First-principles data

1. Y₂RuGe₂ (P4/mbm): DFT (r2SCAN) density 7.08 g/cm³
2. VGaAsO (P4/nmm): DFT (r2SCAN) unscreened plasma frequency 3.53 eV, v_F,rms 6.09 ×10⁵ m/s, resistivity–mean free path product (ρλ) 29.8 ×10⁻¹⁶ Ω m², minimum plasma frequency 0.75 eV, largest intraband plasma frequency 4.30 eV, ρλ product along the best axis 20.6 ×10⁻¹⁶ Ω m²
3. La2Pd6Ge (R-3m): DFT (r2SCAN) interband contribution to ε_2 at 3 eV 14, interband contribution to ε_2 at 5 eV 9.4
4. TiFe2Ni9 (P4/mmm): DFT (r2SCAN) Ti magnetic moment -0.13 μ_B, Fe magnetic moment 3.25 μ_B
5. Sr₂ScNbO₆ (P2₁/c): DFT (r2SCAN) second-order elastic constant C46 0.8 GPa
6. EuGd(PO₄)₂ (I4̄m2), Mössbauer hyperfine parameters of 151Eu: DFT (r2SCAN) δ_IS (Eu, rel. to EuF₃) 1.3 mm/s
7. LiPaU2S4 (P2/m): DFT (r2SCAN) principal component of the electric field gradient at the lithium site 0.02 ×10²¹ V/m²
8. Cs₂HgZn₂Se₄ (C2/m): r2SCAN+rVV10 size of the Zn NMR quadrupolar coupling C_Q 7.22 MHz, Zn NQR frequency ν_NQR (highest line) 1.92 MHz